{"formula": "NbN (niobium nitride)", "sg": "P-6m2, No. 187", "case": "vacancy-mediated migration of Cd, on Nb's site, paired with a vacancy of Nb", "xc": "optB86b-vdW on r2SCAN geometries", "remark": "not checked against measurements", "E_b(solute–vacancy), with E_b > 0 for attraction [eV]": 0.59}